DFT (r2SCAN) run on In2Au4Sb in R-3m, No. 166 (remark: doubtful: it relaxed to a cell whose proportions differ from the given one's by over 8%) finished: electronic DOS in a window of about ±0.2 eV centered on the Fermi energy = 0.388 states/eV per atom
DFT (LDA) run on Ag2Au4Pd5 (100) in P-1, No. 2, d_slab = 14.3 Å finished: electronic DOS in a window of about ±0.2 eV centered on the Fermi energy = 0.537 states/eV per atom
DFT-PBEsol run on Zn3PtCa3 in P-1, No. 2, Cu atom occupying a Pt lattice site (Cu_Pt), substitution level 1/4 finished: electronic DOS in a window of about ±0.4 eV centered on the Fermi energy = 0.618 states/eV per atom
hybrid DFT (HSE06) run on CaTeO4 in P2/c, Sc substituting for Ca, 1 in 8 finished: computed largest gap near E_F = 3.585 eV, computed E_LUMO − E_HOMO = 0.000 eV
DFT-PBEsol run on Zr2GaSb3 in P-4m2, Zn substituting for Ga, 1 in 4 finished: electronic DOS in a window of about ±0.4 eV centered on the Fermi energy = 0.427 states/eV per atom
PET-MAD-S 1.6 (machine-learned potential) run on HfSrP2 in R3m, No. 160 finished: Hill shear modulus = 50.36 GPa, Hill-averaged Young's modulus = 124.8 GPa, C11 = 141.2 GPa, C12 = 44.32 GPa, C13 = 44.18 GPa, C33 = 173.3 GPa
vdW-DF-cx run on TaNb2VC4 in P4/mmm, No. 123, W atom occupying a Nb lattice site (W_Nb), substitution level 1/8 (remark: doubtful: it includes the strain energy of another functional's geometry) finished: substitution energy = 1.37 eV
DFT-PBEsol run on PtCoGeSi in Pmc21, No. 26 finished: electronic DOS in a window of about ±0.4 eV centered on the Fermi energy = 0.292 states/eV per atom
rVV10 run on SiTe2 in P21/c, sheet, 2 layers finished: E_vac − E_CBM = 4.28 eV
DFT (r2SCAN) run on Pd (311) in Fm-3m, No. 225, d_slab = 3.5 Å finished: electronic DOS in a window of about ±0.2 eV centered on the Fermi energy = 1.940 states/eV per atom
DFT-PBEsol run on V2Sc2Ge2N in I4/mmm, No. 139, neutral Ge vacancy (Vac_Ge), 35-atom supercell finished: electronic DOS in a window of about ±0.4 eV centered on the Fermi energy = 0.673 states/eV per atom
MS0 run on CaMg2La in Fm-3m, neutral Ca vacancy, 32-atom cell finished: electronic DOS in a window of about ±0.4 eV centered on the Fermi energy = 0.840 states/eV per atom